DFT results

| compound | case | method | remark | harmonic vibrational frequency [cm^-1] |
|---|---|---|---|---|
| α-cristobalite SiO2(101) slab bearing 4.9 single silanols (≡Si-OH) per square nanometer of surface | gain peak (mostly the O-H stretch of weakly hydrogen-bonded OH bonded to Si) in the infrared difference spectrum (after less before, reacting groups only, field normal to the surface, 20 cm-1 line width) of the step O-Mo(NMe2)3* → O-MoH(NMe2)2* + MeN=CH2 (earlier: Mo(NMe2)4 binds at O-H and loses NMe2 as HNMe2), A_cell = 1.6 nm² | r²SCAN+rVV10 | such values missed their lab check in r2SCAN+rVV10; the product may have lower forms | 3269 |